* wurtzite ZnO with titanium substituted on 4.17% of cation sites and a compensating cation-vacancy concentration of 4.17% of cation sites, fully relaxed Zn44Ti2O48 supercell, one special quasi-random structure: r²SCAN+rVV10 average internal cell parameter u, in units of c 0.3820
* Na/Al co-substituted wurtzite ZnO with cation-site fractions of 4.17% Na and 4.17% Al, fully relaxed Zn44Na2Al2O48 supercell, one special quasi-random structure: r²SCAN+rVV10 average internal cell parameter u, in units of c 0.3802